Computed values

When Br2CsH (I4/mcm) is calculated with r2SCAN+rVV10 shifted to the HSE06 gap, the optical absorption edge at 1 μm⁻¹ (direct transitions only) is 5.86 eV, the calculated E_onset − Eg is 0.03 eV, the optical absorption edge at 10 μm⁻¹ (direct transitions only) is 6.47 eV, the direct absorption coefficient at 589 nm is 0.00 per μm and the limiting efficiency of a 0.5-micrometre-thick solar cell based on the direct absorption spectrum is 0.0 %. When Al2CrF9 (P-3m1) is calculated with r2SCAN+U, the B0 is 132 GPa.